Simulation summary

| Formula | Symmetry | Method | Energy of mixing ΔE<sub>mix</sub> (reference states: Cu<sub>2</sub>Mo<sub>2</sub>O<sub>7</sub> and Cu<sub>2</sub>W<sub>2</sub>O<sub>7</sub>, both in space group P-1) [meV/atom] |
|---|---|---|---|
| WMoCu2O7 | P-1 | PET-MAD-S 1.6 (machine-learned potential) | -2.397 |